Simulation summary

S1 Sb2 Se1 Te1 (space group R3m), two-dimensional structure, 1 layer / r2SCAN+D3(BJ) / avg. NN distance rNN: 2.820 angstrom / height difference Δz between the highest and lowest atoms: 7.034 angstrom / lattice parameter a: 4.049 angstrom